{"compound": "(0001)-oriented Ta₂Co₃Au₂ surface", "space_group": "No. 166", "system": "film thickness 6.6 Å", "method": "DFT (LDA)", "magnetic moment [μ_B/atom]": 0.14}
{"compound": "V₂FePt₃", "system": "(010) thin film, thickness ≈ 11 Å, indexed as {110} in the underlying tetragonal cell, Co substituted for the outermost Pt", "method": "DFT-PBEsol", "remark": "doubtful", "magnetic moment [μ_B/atom]": 0.14}
{"compound": "(112̄0)-oriented FeCo₂Ni₂ surface", "space_group": "No. 160", "system": "film thickness 7.4 Å", "method": "DFT-PBEsol", "magnetic moment [μ_B/atom]": 1.48}
{"compound": "(112̄0)-oriented Ir₂Co₃Ag surface", "space_group": "No. 156", "system": "film thickness 6.6 Å", "method": "DFT-HSE06", "magnetic moment [μ_B/atom]": 1.21}
{"compound": "(1 0 0)-oriented FeRhCo₂ surface", "space_group": "No. 119", "system": "film thickness 5.4 Å", "method": "DFT-r2SCAN", "magnetic moment [μ_B/atom]": 2.02}
{"compound": "manganese disulfide", "space_group": "No. 186", "system": "2D slab, 1L nanosheet", "method": "DFT (LDA)", "magnetic moment [μ_B/atom]": 0.89}
{"compound": "Mn2Ni4Zn3", "space_group": "C2/m", "system": "(110) surface, 9.9 Å film", "method": "DFT-HSE06", "magnetic moment [μ_B/atom]": 1.14}
{"compound": "(1 0 0)-oriented BaCoTe₂O₈ surface", "space_group": "No. 12", "system": "film thickness 8.5 Å", "method": "DFT-PBEsol", "magnetic moment [μ_B/atom]": 0.25}